Formula  Space group  Method  Remark  Energy of mixing from YO2 and LuO2 in the C2/m structure [meV/atom]
Y3LuO8  Cm  PBEsol0+SOC  doubtful: it includes the strain energy of another functional's geometry  2.007